First-principles data

| Compound | System | Functional | Si-H distance in the transition state (breaking bond) [Å] | Magnitude of the transition state's imaginary frequency (rigid slab) [cm-1] | Net Bader charge on the adsorbate in the transition state [e] | Zero-point correction to the forward barrier [eV] |
|---|---|---|---|---|---|---|
| adsorbed SiH3CH3 → adsorbed SiH2CH3 + adsorbed H on Ni/Si-terminated NiSi(111) bearing 1.9 acac ligands per nm² | 1.54 nm² cell, acac: acetylacetonate | rev-vdW-DF2 | 1.67 | 256 | -0.16 | -0.07 |